Simulation summary

We ran rev-vdW-DF2 on decomposition of adsorbed CH3NH to adsorbed CH3 and adsorbed NH on the Ru(10-15) surface (remark: this method missed its lab check) and found that its E_a from the adsorbed reactant is 1.55 eV.

We ran RPBE//rev-vdW-DF2 on the decomposition of surface-bound PF2 to surface-bound PF and fluorine adatom on Mo(110) and found that its E_a from the adsorbed reactant is 0.10 eV.

When CH2CN* → CHCN* + H* on the Si-terminated CoSi2(111) surface is calculated with rev-vdW-DF2 (remark: this method missed its lab check), the E_a from the adsorbed reactant is 1.02 eV.

We ran rev-vdW-DF2 on the reaction CCHCHCHCCHCHC* → CHCHCHC* + CCHCHC* on Rh(111) (remark: this method missed its lab check) and found that its E_a from the adsorbed reactant is 1.37 eV.

We ran optB88-vdW//rev-vdW-DF2 on the surface reaction SiH2I2(a) → SiHI2(a) + H(a) on the Si termination of hexagonal MoSi2(10-11) (remark: the same calculation in rev-vdW-DF2 missed its lab check; the saddle is mainly another motion than the bond's breaking; further bonds break past the saddle) and found that its E_a from the adsorbed reactant is 0.22 eV and its transition-state energy relative to the gas-phase reactant is -0.51 eV.

When cleavage of fluorine from surface-bound SiF4, with SiF3 and F both staying adsorbed, on C54-TiSi2(111) terminated by silicon is calculated with optB88-vdW//rev-vdW-DF2 (remark: the same calculation in rev-vdW-DF2 missed its lab check; DFT didn't follow the whole path), the E_a from the adsorbed reactant is 0.79 eV and the transition-state energy relative to the gas-phase reactant is 0.52 eV.

When IrCl(CO)(a) → Ir(CO)(a) + Cl(a) on IrAl(110)-Al/Ir is calculated with RPBE//rev-vdW-DF2, the E_a from the adsorbed reactant is 0.54 eV.

We ran rev-vdW-DF2 on the transfer of an acetylacetonate ligand from Ir(acac)(CO)2* to the Ir(211) surface, leaving Ir(CO)2* (acac: acetylacetonate) (remark: this method missed its lab check; the barrier may be too low, as DFT didn't follow the whole path) and found that its E_a from the adsorbed reactant is 0.06 eV and its transition-state energy relative to the gas-phase reactant is -4.30 eV.